formula  symmetry  system  functional  remark  result
Ti3Zn2Ga  Cmmm  -  MACE-MPA-0 (machine-learned potential)  without LO-TO splitting  highest-frequency Γ mode without LO–TO splitting 245 cm^-1
TiRh4Zn2Al  P4/mmm  -  GGA-PBEsol  -  electronic density of states near the Fermi level (within about 0.4 eV) 0.254 states/eV per atom
CrV2S4  #2  substitutional iodine on the sulfur site (I_S) (5-fold site), 1 in 16  GGA-PBEsol  -  electronic density of states near the Fermi level (within about 0.4 eV) 0.592 states/eV per atom; total magnetization of the cell 0.074 Bohr magnetons; maximum site-projected spin moment 2.054 Bohr magnetons
MnAu5Cu  #123  neutral carbon at an interstitial site (C_i), 28-atom cell, from the pure elements  GGA-PBEsol  -  formation energy E_f 3.1 eV
Cd4HgO5  I4/m  (001) surface, 7.1 Å film  GGA-PBEsol  doubtful  vacuum work function 5.0 eV
Ti2NbCo  -  (110) film, about 8 Å thick (on the ordered crystal's own axes), with Fe for the outermost Co  GGA-PBEsol  -  vacuum work function 4.2 eV
MgLa2GeO6  R-3  Hf substituting for La, 1 in 8  r²SCAN  -  cell length a 5.513 angstrom; c 13.38 angstrom; mean distance between the dopant and its 3 nearest neighbours 2.187 angstrom; change in average atomic volume 0.052 %
TiCoNiZn (100) surface  #119  5.8 Å film  r²SCAN  -  avg. NN distance r_NN 2.435 angstrom; z_max − z_min of the slab's atomic positions 4.209 angstrom; minimum interatomic distance 2.352 angstrom